First-principles data

compound  space group  case  functional  remark  result
fully strained AlAs epilayer on GaAs(001)  -  mean line of the regular As atoms inside the AlAs in a stack  r2SCAN ΔSCF on HSE06 geometries  one small model of the interface; includes this model's interface dipole  As 3d BE shift with respect to AsH3 vapour (energy zero: GaAs valence band maximum for the solid, vacuum level for the vapour) -8.35 eV
tetragonal (P42/nmc) ZrO2 with La on 6.25% of the cation sites and compensating vacancies on 1.56% of the O sites  -  clamped to the polar phase's (111) plane at +3% biaxial strain, in its own lowest orientation, one quasi-random Zr30La2O63 cell  GGA-PBEsol  not checked against measurements; the tetragonal cell is distorted, and is tetragonal only on average  shortest pseudocubic lattice parameter 5.158 Å; intermediate pseudocubic lattice parameter 5.175 Å; maximum pseudocubic lattice parameter 5.274 Å
EtCOOH adsorbed on bare NiSi(010), in the setting Pnma, whose b is the shortest axis  -  coverage 0.89 per nm², intact  vdW-DF2  not checked against measurements; the thin slab distorts; the surface is metastable, as it has a lower form; at best metastable, as a reacted form is lower in r2SCAN+rVV10; a bond of the surface opens  adsorbate binding energy Eb (more negative = stronger binding) -1.13 eV
the reaction NH2N* → NHN* + H* on Mo/N-terminated β-Mo2N(001)  -  -  harmonic transition-state theory on RPBE//rev-vdW-DF2  -  lg(k_fwd/s⁻¹) at 200 °C 5.6; lg(k_fwd/s⁻¹) at 300 °C 6.9; lg(k_fwd/s⁻¹) at 400 °C 7.8; log₁₀(k_−1/s⁻¹), reverse step, per site with θ = 1 for each reacting adsorbate, T = 300 °C 0.1
LiRhAl2  Fm-3m  r2SCAN structure  r2SCAN with spin–orbit coupling  -  ballistic-limit conductance per cross-sectional area, current crossing the (001) plane 0.892 ×10¹⁵ S/m²; ballistic-limit conductance per cross-sectional area, current crossing the (110) plane 0.881 ×10¹⁵ S/m²; ballistic-limit conductance per cross-sectional area, current crossing the (111) plane 0.895 ×10¹⁵ S/m²
diamond-cubic Ge  -  H_i–N_Ge, at the measured lattice, charge 0, C3v symmetry, local vibrational mode: the 2nd highest of 4, a bend or wag of H across its bond to N, 2-fold degenerate  r²SCAN  -  change in harmonic wavenumber upon deuteration at the defect's H site -301.4 cm⁻¹; harmonic isotopic frequency ratio ω_H/ωD (D substituted for the H atom of the defect) 1.387; isotopic shift in harmonic frequency on replacing the defect's ¹⁴N with ¹⁵N -1.1 cm⁻¹
polar o-Hf0.5Zr0.5O2 with 6.25% of the cations replaced by Sr and 3.12% of the O sites left vacant as compensation  -  stress-free, one quasi-random Hf15Zr15Sr2O62 cell  HSE  -  average low-frequency dielectric constant at constant strain 23.4; long-axis (a) static dielectric constant, strain-clamped 21.3; low-frequency dielectric constant along [010], clamped cell 23.4; κ along the polar axis c (static, fixed strain) 25.5
conversion of [Zr(OH)2(H2O)6]²⁺ to [Zr(C4H4O6)(H2O)6]²⁺ in water with uptake of one C4H6O6 and loss of 2 H2O  -  ligand, in any protonation state: L-tartrate  ωB97M-V/SMD//B3LYP-D4 with 12 explicit outer waters  not checked against measurements, and ωB97M-V/SMD's mean absolute error on binding constants is 1.8 log units  log K at 25 °C 8.8; standard Gibbs energy of reaction (ΔrG°) at 25 °C -50.0 kJ/mol